Computed values

* SiO2(101) surface in the α-cristobalite phase with a silanol number of 4.9 OH/nm² (single silanols), etch step (*O)SiF3 + HCl(g) + H2O(g) → *OH + H2O(g) + SiClF3(g) (HCl breaking the last Si-O back bond, with H2O as the proton's relay; once the site has reacted with 2 HF), in-plane cell area of 1.63 nm²: HSE06-D3(BJ)//r2SCAN+rVV10 (remark: r2SCAN+rVV10 missed its lab check on barriers; a higher saddle may lie on the way; a proton is already shared or passed in the adsorbed state; the saddle covers only a later part of the step; the saddle may be that of another motion) Ea (from the adsorbed state) 1.15 eV, maximum energy increase from any state to any later state along the reaction path, counting desorption 1.64 eV